ScAlO3 (R3c), neutral H interstitial, 70-atom cell, from the pure elements by r2SCAN meta-GGA -> formation energy E_f 3.60 eV
HfZr2Ti2N5 (C2/m, No. 12), Ta_{Zr} center, 25% Ta substitution by DFT-LDA -> DOS near EF (about ±0.4 eV) 0.402 states/eV per atom
Ta2NbB2 (P4/mbm, No. 127) by DFT (PBE) -> V/N 12.7 Å³/atom
Ga2Te2Se (Cc, No. 9) by DFT (PBEsol) -> average bond length from Te to its 3 closest atoms 2.659 angstrom
InGaNAs, thin film exposing the (11-20) face, slab thickness of about 8 Å, indexed in the ordered cell, As atoms nearest the surface replaced with Sb by PBE+D3(BJ) -> EA 4.42 eV
Li2ScAg2 (C2/m), (110) surface, 10.4 Å film by PET-OMAD-S (machine-learned potential) -> surface energy γ 1.03 J/m²
GaAlP2 (R3m), neutral P vacancy (next to 1 Al and 3 Ga), 32-atom cell by r2SCAN meta-GGA -> average outward displacement of the defect's nearest neighbors -0.117 angstrom, largest displacement of a host atom 0.271 angstrom
(0 1 0) ordered Hf0.5Ti0.5Si2 surface (Amm2, No. 38), 3.6 Å thick film by DFT (PBE) -> DOS near EF (about ±0.2 eV) 1.115 states/eV per atom
carbon (C) (Fd-3m, No. 227) by HSE06@PBE -> calculated bandgap 5.25 eV [observed: band gap 5.3 eV (diamond, 300 K)]
(0 1 0) marcasite-type sodium hyperoxide surface, 8.3 Å thick film by DFT (PBEsol) -> calculated bandgap 0.00 eV
Ge3C (R3m), (11-20) surface, 3.7 Å film by r2SCAN meta-GGA -> EA 4.18 eV
(0 0 1) Ru2Al3 surface (I4/mmm, No. 139), 21.4 Å thick film by DFT (PBE) -> E_vac − EF 3.20 eV